Computed values

Compound  Space group  System  Functional  Remark  Result
Mg2Zn2SSe2Te  Fmm2  1 + 1 superlattice  MACE-MPA-0 (machine-learned potential)  -  Hill-averaged shear modulus G_H 19.40 GPa; Young's modulus E in the Hill approximation 51.34 GPa; highest zone-center phonon frequency of the computed cell 299.4 cm-1
Bi2Te2Se  -  2D sheet, parallel bilayer, Te-on-Te stacking  PBE+D3(BJ)  -  IP 5.1 eV
WTe2  -  sheet, two layers, turned 180°, Te over W  DFT-HSE06  -  calculated energy band gap 1.5 eV
MoNiCuIr  Pmmm  -  DFT-PBE  -  mean atomic volume 13 Å³/atom
SnS2  -  2D sheet, bilayer, 180° twist, S on top of S  PBE+D3(BJ)  -  lattice parameter a 3.654 Å; avg. NN distance r_NN 2.579 Å; geometric thickness (center to center of the outermost atoms) 9.583 Å; center-to-center interlayer distance 6.615 Å
Sn3Ge  P-4m2  -  GFN1-xTB (tight binding)  -  mean atomic volume 31 Å³/atom
Cs2CdPbBr3Cl3  R3m  (1,1) superlattice  r2SCAN+rVV10  doubtful  average electron effective mass 0.31 m0
SnSSe  -  2D sheet, bilayer, 180° twist, Se on top of Se  PBE+D3(BJ)  -  interlayer binding energy of the bilayer 0.331 J/m^2
PtS2  -  2D sheet, parallel bilayer, S-on-S stacking  rev-vdW-DF2  -  calculated lowest direct band-gap energy E_dir 1.499 eV
InS  -  sheet  r2SCAN+rVV10  -  IP 6.7 eV
VSnSe2S2  Pm  (1,1) superlattice  DFT (LDA)  -  density of states within about 0.4 eV of the Fermi energy 0.556 states/eV per atom; spin polarisation near the Fermi level 14.67 %; highest spin moment of any atom 0.350 Bohr magnetons
Ca3La3Pb2  R-3m  (2,2) superlattice  DFT-r2SCAN  -  ΔE_f -0.5 eV per atom
SrNaHg2  Fm-3m  -  DFT-PBE  -  ΔE_f -0.4 eV per atom
Mg2CdZnSe4  C2/m  -  DFT-PBE  doubtful: it includes the strain energy of another functional's geometry  ΔE_f -0.8 eV per atom
Hf2Ti2CN  P2  2 + 2 superlattice  DFT-r2SCAN  doubtful: it includes the strain energy of another functional's geometry  ΔE_f -1.1 eV per atom
InSe  -  2D sheet, bilayer, parallel stacking, Se above a hollow site  DFT-r2SCAN  -  calculated energy band gap 1.4 eV